First-principles data

Crystal & Symmetry & Method & Vibrational free energy (50 K) [meV/atom] & Vibrational free energy (100 K) [meV/atom] & Vibrational free energy (200 K) [meV/atom] & Vibrational free energy (298 K) [meV/atom] & Vibrational free energy (600 K) [meV/atom] & Vibrational free energy (1000 K) [meV/atom] \\
\hline
TiGe2O6 & C2/c, no. 15 & r2SCAN meta-GGA & 78 & 77 & 69 & 54 & -26 & -185 \\
LiMoO6P & P2_1/c, no. 14 & r2SCAN meta-GGA & 87 & 86 & 78 & 65 & -10 & -161 \\
spinel CdLu2Se4 & - & r2SCAN+rVV10 & 22 & 16 & -9 & -46 & -203 & -472 \\
CaSr3O4 & Pm-3m, no. 221 & r2SCAN meta-GGA & 43 & 40 & 27 & 4 & -108 & -314 \\
CsScSe2O6 & Pnma, no. 62 & r2SCAN meta-GGA & 61 & 57 & 42 & 19 & -88 & -285 \\
CuPS3 & P4_2/mnm, no. 136 & r2SCAN meta-GGA & 47 & 44 & 28 & 4 & -110 & -319 \\
La2S3O12 & R-3c, no. 167 & r2SCAN meta-GGA & 87 & 84 & 70 & 50 & -45 & -221 \\
Ir2MgO6 & P4_2/mnm, no. 136 & r2SCAN meta-GGA & 78 & 77 & 70 & 58 & -14 & -164 \\
Al5W & P6_322, no. 182 & r2SCAN meta-GGA & 48 & 47 & 36 & 17 & -83 & -273 \\
Be3Cd4Si3O12S & P-43n, no. 218 & r2SCAN meta-GGA & 86 & 84 & 76 & 61 & -17 & -172 \\
CaCu(AsO4)(OH) & P212121 & r2SCAN meta-GGA & 96 & 95 & 86 & 71 & -8 & -165 \\
Sc2GeO5 & C2/c & r2SCAN meta-GGA & 74 & 73 & 66 & 52 & -24 & -180 \\
LiGdO2 & Pnma & r2SCAN meta-GGA & 60 & 58 & 49 & 31 & -60 & -237 \\
ScCu2O4 & I4_1/a, no. 88 & r2SCAN meta-GGA & 68 & 67 & 60 & 46 & -33 & -194 \\
scheelite-type HfSiO4 & I41/a & r2SCAN meta-GGA & 89 & 88 & 82 & 71 & 4 & -136 \\
In2Mg5 & Ibam, no. 72 & r2SCAN meta-GGA & 28 & 23 & 2 & -31 & -173 & -421 \\
HfTi3N4 & Pm-3m & r2SCAN meta-GGA & 68 & 67 & 59 & 44 & -37 & -200 \\
NiSbAsO6 & P-31c, no. 163 & r2SCAN+U & 78 & 77 & 71 & 58 & -15 & -165 \\
Ca3BO3P & P6_3/mmc, no. 194 & r2SCAN meta-GGA & 73 & 71 & 61 & 43 & -48 & -222 \\
W2AgYO8 & P2/c, no. 13 & r2SCAN meta-GGA & 66 & 64 & 52 & 32 & -64 & -245 \\
Si3C & P-4m2, no. 115 & r2SCAN meta-GGA & 78 & 77 & 71 & 60 & -10 & -157 \\
BiGeTe3 & P-31m & r2SCAN+rVV10 & 18 & 9 & -22 & -65 & -241 & -534 \\
CuSrP2O7 & P2_1/c, no. 14 & r2SCAN meta-GGA & 88 & 87 & 78 & 63 & -14 & -169 \\
Au2O7Se2 & Pba2, no. 32 & r2SCAN+rVV10 & 67 & 65 & 53 & 33 & -61 & -242 \\
Cu3AsSe2S2 & C2, no. 5 & r2SCAN meta-GGA & 31 & 26 & 6 & -25 & -163 & -406 \\
CuGeAsSe & R3m, no. 160 & r2SCAN meta-GGA & 30 & 25 & 5 & -26 & -164 & -407 \\
Cd2CaP2 & P-3m1, no. 164 & r2SCAN meta-GGA & 30 & 26 & 5 & -26 & -164 & -407 \\
Al4CaTe7 & Pmn2_1, no. 31 & r2SCAN+rVV10 & 29 & 23 & -2 & -37 & -187 & -445 \\
orthorhombic perovskite CrLaO3 & - & r2SCAN+U & 63 & 62 & 52 & 36 & -52 & -225 \\
Ti4Ag3YO12 & Im-3, no. 204 & r2SCAN meta-GGA & 56 & 54 & 43 & 23 & -75 & -262 \\
CsCl-type RuTi & - & r2SCAN meta-GGA & 41 & 39 & 27 & 5 & -105 & -308 \\
NiMgGe2O6 & C2/c, no. 15 & r2SCAN+U & 75 & 73 & 66 & 51 & -28 & -187 \\